When GeSnO3 [Amm2] is calculated with MACE-MPA-0 (machine-learned potential), the mean atomic volume is 13.9 Å³ per atom. We ran PBEsol on In7P5As2 [R3m, no. 160] (under uniaxial strain of -1.2% in the [0001] direction) and found that its mean strain normal to the load axis is 0.288 %. When the bismuth vanadium sulfide BiVS4 [P-6m2, no. 187] (ferromagnetic) is calculated with LDA, the net magnetization is 0.04 Bohr magnetons per atom. We ran r2SCAN on GeSb2Se2Te2 [R-3m, no. 166] and found that its DOS within ~0.2 eV of EF is 0.114 states/eV per atom.